breaking of the Si-N bond in a cluster model of SiCN, SiF3-NHCH3, by HF with H3O⁺ participation in the aqueous phase, 3 more waters included explicitly, 1 mol dm⁻³ etchant with its components already associated, proceeds associatively
functional: PBE0-D3(BJ)/SMD//B3LYP-D4
remark: this method missed its lab check; no saddle was found, so a constrained structure stands in for it
free energy of the Si–F bond-forming/H-transfer transition state TS2 at 25 °C relative to the reactants at infinite separation: -17.1 kJ/mol

gaseous Co(C2H4), name: (ethylene)cobalt
functional: G0W0@ωB97X-D3(BJ)//ωB97X-D3(BJ)
remark: not checked against measurements; a ground state's spin is unsure; spin-contaminated
binding energy of occupied level 1, counted from the highest, with levels of like energy grouped: 5.9 eV
binding energy of occupied level 2, counted from the highest, with levels of like energy grouped: 7.6 eV
binding energy of occupied level 3, counted from the highest, with levels of like energy grouped: 7.8 eV
binding energy of occupied level 4, counted from the highest, with levels of like energy grouped: 7.8 eV
binding energy of occupied level 5, counted from the highest, with levels of like energy grouped: 8.8 eV
binding energy of occupied level 6, counted from the highest, with levels of like energy grouped: 8.9 eV

amorphous In-Ga-Zn oxide (In:Ga:Zn = 1:1:4), H atom (of a hydroxyl; nearest O at 0.990 and 1.75 Å; its O has Ga at 1.87 Å (which has 4 O), Ga at 1.94 Å (5 O)) at interstitial H (charge +1; as a hydroxyl; nearest metals Zn at 2.3 Å, Ga at 2.4 Å, Zn at 2.5 Å, Ga at 2.6 Å and Zn at 3.1 Å)
functional: HSE06 on r2SCAN geometries
remark: such values missed their lab check, which had only other elements; a learned potential made the glass; includes a lasting rearrangement of the glass
²H QCC (C_Q): 0.215 MHz
EFG asymmetry parameter η: 0.08

gaseous ScH(iPr)2, name: hydridodiisopropylscandium
functional: ωB97M-V without VV10//ωB97X-D3(BJ)
remark: not checked against measurements
orientationally averaged static electronic polarizability: 17.7 Å3

initially bare α-quartz SiO2(0001), closed by siloxane bridges, after adsorbing 2.8 HF per nm², removal of one surface atom as SiF4(g), 1.44 nm² cell
functional: rev-vdW-DF2//r2SCAN+rVV10
remark: not checked against measurements; a rebuilt layer, which a real surface needn't reach; an upper bound
lowest removal energy found among the sites, with any ligands supplied by the surface: 5.76 eV

gallium zinc oxide (amorphous, 1 Ga per 5 Zn), Ga atom (bonded to 4 O; 3.57 Å from the defect) at an O vacancy holding one H (charge -1; as H on metal; the missing O was bonded to 2 Ga and 1 Zn; nearest metals Ga at 1.4 Å, Ga at 1.6 Å, Zn at 1.7 Å, Zn at 3.2 Å and Zn at 3.3 Å)
functional: LAK on r2SCAN geometries
remark: such values missed their lab check; a learned potential made the glass; it may ionize in a larger cell; metals trap two of the electrons, and in HSE06 such forms are almost never as stable as charge +1
⁷¹Ga C_Q: 27.0 MHz

homogeneous gas reaction in which AlF3 and Ga(CH3)3 swap ligands to yield Al(CH3)F2 and Ga(CH3)2F
functional: collision-limit rate theory on PW6B95-D3(BJ)//ωB97X-D3(BJ)
remark: not checked against measurements; no saddle was found, and the real rate may be far lower; the pair may be trapped as a complex
upper bound on log10(k_∞/cm³ molecule⁻¹ s⁻¹) at 100 °C: -12.4
upper bound on log10(k_∞/cm³ molecule⁻¹ s⁻¹) at 200 °C: -11.5
upper bound on log10(k_∞/cm³ molecule⁻¹ s⁻¹) at 300 °C: -10.9
upper bound on log10(k_∞/cm³ molecule⁻¹ s⁻¹) at 400 °C: -10.5

aluminum nitride, C substituting for N next to Mg substituting for Al (C_N–Mg_Al), charge 0, spin 1, about Cs symmetry, nucleus: Al with 3 N at 1.85 to 1.88 Å and 1 C at 2.01 Å, 2.01 Å from the atom with the most spin, mean of 2 alike
functional: hybrid DFT (HSE06)
remark: the ground state is unsure
²⁷Al quadrupolar coupling constant: 9.52 MHz
EFG asymmetry parameter η: 0.49
integrated spin magnetization in the atom's Voronoi volume: 0.060 electrons
local p-channel spin population (PAW-sphere projection): 0.024 electrons
N_d↑ − N_d↓ in the atom's PAW sphere: 0.018 electrons